Calculated properties

Within DFT-HSE06, the (001) surface of Sc2Hf2N3 (space group C2/m) (10.8 Å film) is found to have a N(E) within ~0.2 eV of EF of 0.311 states/eV per atom.
Within DFT-r2SCAN, the (100) surface of LaNiRuGe2 (space group I-4m2) (12.2 Å film) is found to have a N(E) within ~0.2 eV of EF of 0.441 states/eV per atom.
The (110) surface of Pt4Ni4Ga (space group I4/mmm) (11.1 Å film) was studied in DFT-HSE06 (remark: doubtful: it includes the strain energy of another functional's geometry), where its surface energy γ equals 1.66 J/m2.
Within TPSS, a neutral O vacancy (site 4 of 4) in TiSi3O8 (space group Pmmm) (36-atom cell, from the pure elements) (remark: doubtful: it includes the strain energy of another functional's geometry) is found to have a formation enthalpy of 4.98 eV.